First-principles data

| crystal | symmetry | system | functional | remark | result | experimental value |
|---|---|---|---|---|---|---|
| tetragonal CaTiO3 | I4/mcm | +0.75% uniaxial strain along [110] | HSE06 | - | lowest optical phonon frequency at Γ (imaginary shown as negative) -111.6 cm⁻¹ | - |
| Si2GeC3 | Cm | - | r2SCAN | - | relative energy vs. the Cm ordering with 50% heteroatomic pairs 12.18 meV/atom | - |
| Sn₃MoS₄Se₄ | P3m1 | - | LDA | - | density of electronic states g(E) within roughly 0.4 eV on either side of the Fermi level 0.388 states/eV per atom | - |
| ditantalum silicide (Ta₂Si) | I4/mmm | - | SOGGA | - | atomic volume 16.1 A^3/atom | - |
| V₃BaO₈ | C2/m | +1% biaxial strain in the (001) plane | PBEsol+DMFT | - | largest screened d-shell local moment in the paramagnetic phase 0.929 Bohr magnetons; highest instantaneous on-site magnetic moment of the d electrons 1.529 Bohr magnetons | - |
| Zn₃Pb₄Se₇ | R3m | at 4 GPa | PBEsol | - | volumetric change -5.471 % | - |
| AlCsAsH | P3m1 | - | SCAN | - | atomic volume 24.7 A^3/atom | - |
| ordered Hf₂Mo₀.₅W₀.₅Pb | P4/mmm | +1% biaxial strain in the (100) plane | r2SCAN | - | computed electronic band gap 0.00 eV | - |
| Ni₂Np | R3̄m | - | PBEsol | - | net spin moment 0.00 μ_B/atom | Ni2Np (cubic Laves phase (MgCu2 type), Fd-3m): saturation moment per atom 0.333 μB (magnetization) |
| Ga₄NiFe₂Y | R3̄m | - | PBEsol | - | vt (polycrystal) 2.851 km s⁻¹; elastic Debye temperature θD 387.0 K | - |
| YMgNO | Pca2₁ | - | PBEsol | - | Hill shear modulus 86.59 GPa; Young's modulus (Voigt–Reuss–Hill average) 211.6 GPa; ν (Hill average) 0.222; polycrystalline longitudinal sound velocity 7.163 km s⁻¹; vt (polycrystal) 4.282 km s⁻¹ | - |
| Zn₃STe₂ | C222 | P2 order | PET-OMat-S (machine-learned potential) | - | atomic volume 23.6 A^3/atom | - |
| Ru₂NbTi₃ | P4/mmm | - | HSE06 | - | atomic volume 15.3 A^3/atom | - |
| AgCaS₂ | P4/mmm | - | HSE06 | - | computed electronic band gap 0.00 eV | - |
| BaAg2ZnPb | Imm2 | - | WC | - | density of electronic states g(E) within roughly 0.2 eV on either side of the Fermi level 0.397 states/eV per atom | - |
| Hg₅Be₃S₇Se | P3m1 | - | r2SCAN | doubtful | E_form -0.43 eV/atom | - |